DFT results

Within PET-OMat-S (machine-learned potential), Al$_6$FeMn$_3$ (Amm2, No. 38) is found to have a shear sound speed (polycrystalline) of 3.244 km s⁻¹ and a θ$_D$^el of 459.0 K.

Within PBEsol, HgMgTe$_3$Zn (Pmm2, No. 25) is found to have a shear sound speed (polycrystalline) of 1.621 km s⁻¹ and a θ$_D$^el of 170.9 K.

Within PBEsol, Cd$_3$MgSeTe$_3$ (Pmm2, No. 25) is found to have a shear sound speed (polycrystalline) of 1.606 km s⁻¹ and a θ$_D$^el of 168.8 K.

Within PBEsol, Cs2Pd2PtSe4 (Fmmm) is found to have a shear sound speed (polycrystalline) of 1.171 km s⁻¹ and a θ$_D$^el of 127.7 K.